Calculated properties

Formula, Symmetry, Case, Method, Calculated maximum bandgap in the neighbourhood of the Fermi energy [eV], Calculated HOMO-LUMO gap [eV]
RuAgF6, P-31c, "iron-for-ruthenium substitution, site fraction 1/6", r²SCAN, 0.791, 0.791